CoMoO3(SeO3)·H2O (P-1) | r²SCAN+U | density: 4.26 g cm⁻³ | formation energy ΔE_cp relative to the most competing phases: -11 meV per atom
Fe3Rh (Fm-3m) | revTPSS | largest local moment: 2.91 μB | magnetisation μ_0M: 2.20 T | absolute value of the spin polarization at E_F: 17 % | energy of the lowest non-ferromagnetic order relative to the ferromagnetic state: 136 meV per magnetic atom; vs experiment: Fe0.75Rh0.25 (alloy): saturation moment per atom 2.39 μB (0 K)
Ca4MgS5 (I4/mmm), (110) surface | r²SCAN | VBM depth below vacuum: 5.1 eV
RbAuO2 (Pmmm) | r²SCAN | E_form: -0.9 eV atom⁻¹
Ba3GaN3 (P2_1/c), temperature: 900, bands: hse06, carriers: electrons, doping: 19 | strained cells' levels (r²SCAN, without spin-orbit coupling) | deformation potential constant E_1 for electrons: 2.3 eV
OsPS (P2_1/c) | r²SCAN+rVV10 | bulk modulus: 212 GPa
CaHf5TiTaCo7Sb7As (R3m), temperature: 300 | Boltzmann equation in the hybrid HSE06 (remark: k-mesh untested) | average lattice thermal conductivity at 300 K from the Boltzmann transport equation (HSE06): 7.79 W/m·K | smallest eigenvalue of the HSE06 κ_l tensor at 300 K: 2.81 W/m·K | κ_L,max/κ_L,min (HSE06, 300 K): 3.7
calcite-type AlBO3 (R-3c) | HSE06 | E_form: -2.8 eV atom⁻¹
KCuO2 (Immm) | r²SCAN+U | E_form: -1.1 eV atom⁻¹
Cd2SnP2Se (I-4m2) | HSE06 | calculated band gap: 0.8 eV
K7Sr2Te3 (P-3m1), spin-orbit: if heavy | the Boltzmann equation for a metal (on r²SCAN's electron-phonon coupling, with PBEsol's spin-orbit correction) | phonon contribution to the electrical resistivity at 300 K at the r2SCAN level, with any spin-orbit coupling (SOC) correction included: 13.93 micro-ohm cm | phonon-limited electrical resistivity at 300 K in the lowest-resistivity direction: 9.31 micro-ohm cm | maximum-to-minimum directional resistivity ratio: 189.33 | electron mean free path λ at 300 K (r2SCAN, with any SOC correction): 30.6 nm | electron transport relaxation time τ_tr at 300 K (Drude model, r2SCAN, incl. any SOC correction): 55.0 fs | line resistivity at 8 nm linewidth and 300 K (square cross-section, r2SCAN with any spin-orbit coupling correction): 33.0 micro-ohm cm
ordered GaTe0.5Se0.5 (P6_3mc) | r²SCAN+D4 | E_form: -0.5 eV atom⁻¹